Computed values

transition-state theory on optB88-vdW//r2SCAN+rVV10 (no better than guessing on published processes) predicts that the initial uptake of tricarbonyl(trimethylenemethane)ruthenium after the inhibitor acetylacetone (enol) (100 Pa; a full layer wherever it stays) on bare Ru(0001) versus β-Si3N4(0001) with 6.0 OH and 6.0 NH per nm² (precursor at 10 Pa) (remark: r2SCAN+rVV10 missed its lab check on sticking probabilities; first steps on ideal surfaces, not a film's selectivity; the limits are for a further step that takes 1 s or no time; the slab has a lower form; this approach missed its lab check on selectivity; uptake on Ru(0001) is rough; uptake on hydroxylated Si3N4 may be too low) has a lower limit of log10 of the uptake rate on Ru(0001) over that on hydroxylated Si3N4 at 250 °C of 2.8, a lower limit of log10 of the uptake rate on Ru(0001) over that on hydroxylated Si3N4 at 350 °C of 2.4, an upper bound of log10 of the Ru(0001)-to-hydroxylated-Si3N4 uptake-rate ratio at 250 °C of 4.1 and an upper bound of log10 of the Ru(0001)-to-hydroxylated-Si3N4 uptake-rate ratio at 350 °C of 4.5.